DFT results

Calculations on an O atom (bonded to 2 Si at 1.59 Å with an angle of 164°; 5.7 Å from the defect's centre; 5.9 Å into the amorphous SiO2 from the other interface) at interstitial H (charge +1; 4.8 Å into the amorphous SiO2 from the interface) in a stack of SiO2/Si(001) stack compressed biaxially by 1.5% with HSE06 ΔSCF (remark: atoms' shifts narrowly missed their lab check; one small model of the interface) yield an O 1s core-level shift relative to the same atom in the defect-free structure of 0.59 eV.
Calculations on the second transition state in the aqueous oxidation of the Si-H bond of SiH(SiH3)2-H (a cluster model of silicon) by H2O2 (1 further explicit water, etchant at 1 mol/L, multistep oxidation; at this point: H-O forms, Si-H breaks and O-O breaks) with B3LYP-D4/C-PCM yield a d(Si–H) for the bond to the leaving group of 1.538 Å and a magnitude of the unstable-mode frequency of 478 cm-1.
With RPBE on rescaled r²SCAN geometries, we obtain for an isolated [001] nanowire with a diameter of 1.3 nm, made of HfSi2 (No. 63) (30 atoms per repeat, as Hf10Si20) (remark: this method missed its lab check on elements' work functions) a work function of 3.69 eV.
With LAK on r²SCAN geometries, we obtain for an O atom (bonded to 1 In and 3 Zn at 1.92 to 2.08 Å) in amorphous InZnO_x (In/Zn = 1/5) (defect-free, quenched sample 5) (remark: such values missed their lab check; a learned potential made the glass) a C_Q(¹⁷O) of 1.46 MHz.
Calculations on Re on Al's site in α-Al2O3 (R-3c) (charge +1, spin 3/2, about C3 symmetry, nucleus: O with 4 Al at 1.82 to 1.98 Å, 3.85 Å from the atom with the most spin, mean of 3 alike) with r²SCAN on HSE06 geometries (remark: in a test radical the isotropic part was over 25% off the all-electron value) yield a Fermi contact hyperfine coupling a_iso of ¹⁷O of -1.25 MHz and a ¹⁷O anisotropic hfi parameter (A∥ − a)/2 of -0.34 MHz.
Calculations on a single W adatom on Cu-substituted Ta(110) (Cu in 1/4 of the top layer) with DFT (PBEsol) (remark: the same calculation in r2SCAN+rVV10 missed its lab check on metal adatoms; the added element's arrangement is assumed) yield an adatom adsorption energy, E_ads = E(slab+atom) − E(slab) − E(atom) of -7.029 eV.
Calculations on a polar orthorhombic Hf0.5Zr0.5O2(001) thin film (space group Pca2_1) with silicon-terminated CoSi2(001) top and bottom electrodes shorted together (8 cation planes thick, ordered alloy, fluorite-type CoSi2 strained to fit the film, abrupt single-domain model, polarization counted from cubic fluorite, with 1/2 O removed for each outermost cation at its top interface, polarized away from the top interface, at the interface that the polarization points toward) with r²SCAN+rVV10 (remark: not checked against measurements; the electrode is strained by up to 5.1%) yield a density of atomic contacts across the interface between film-side O and electrode-side Si of 7.6 per nm², a d_min(O_film–Si_electrode) of 1.73 Å, a mean contact distance d(O_film–Si_electrode) of 1.73 Å, a density of atomic contacts across the interface between film-side Hf and electrode-side Si of 15.1 per nm², a d_min(Hf_film–Si_electrode) of 2.83 Å and a mean contact distance d(Hf_film–Si_electrode) of 2.97 Å.
Calculations on the band of the C-H stretch of CH3 bonded to N (the 3rd highest in wavenumber of 3 such; one mode per cell) at the reacting site after the step Hf(NMe2)4 → Hf(NMe2)3* + NMe2* on p(2×2) buckled-dimer reconstruction of clean Ge(100) (1.3 nm² cell) with DFT (PBEsol) (remark: not checked against measurements; another conformer than in r2SCAN+rVV10; the product may have lower forms) yield an absolute IR intensity A per cell (E-field perpendicular to the surface) of 0.4 km/mol.
With rev-vdW-DF2, we obtain for the reaction CH3CH2I* → CH3CHI* + H* on Ru(0001) precovered with 9.8 CO per nm² (1.02 nm² cell) (remark: this method missed its lab check on clean surfaces' barriers; any barrier to entering the layer is left out; further bonds break past the saddle) a TS energy vs. gas-phase reactant of -0.20 eV.
With PBEsol on rescaled r²SCAN geometries, we obtain for O at an interstitial site in ZrB2 (No. 191) (under 1 bar each of H2O and H2, if no compound forms) (remark: not checked against measurements) a log₁₀ solubility of O (O/host atomic ratio) at 100 °C of -54.2, a log₁₀ solubility of O (O/host atomic ratio) at 400 °C of -31.0 and a log₁₀ solubility of O (O/host atomic ratio) at 800 °C of -20.1.
With DFT (LDA), we obtain for vacancy-compensated, anion-doped Pca2₁ ZrO2 with N on 3.12% of anion sites and 1.56% of O sites empty ((111) film at -2% biaxial strain, Zr32O61N2 cell, uniform polarization reversal with the polar and spacer layers swapping roles) (remark: the same calculation in r2SCAN+rVV10 missed its lab check; real films switch at far lower fields) an intrinsic switching field from the maximum slope of the energy path, forward of 12.9 MV/cm and an Ec,int from the path's maximum slope, backward direction of 7.6 MV/cm.
Calculations on a complex of a La-for-Zr substitution and a N-for-O substitution in baddeleyite (ZrO2) (charge +3, spin 1/2, on the O site with 3 Zr at a mean 2.09 Å, about C1 symmetry, nucleus: La with 6 O at 2.21 to 2.43 Å and 1 N at 3.00 Å, part of the defect, 3.0 Å from the atom with the most spin) with DD-PBE0 on HSE06 geometries (remark: the isotropic part lacks core polarization) yield an isotropic part of the ¹³⁹La hyperfine tensor of -3.40 MHz and a b(¹³⁹La) (A∥ = a_iso + 2b) of 0.42 MHz.